| compound | theory | crystal density [g/cm3] | energy relative to the most stable decomposition products [meV/atom] | cohesive energy [eV atom⁻¹] | total density of states (TDOS) at EF [per eV per atom] |
|---|---|---|---|---|---|
| eta-W3Mn3C | r²SCAN | 13.54 | 68 | 5.87 | 0.41 |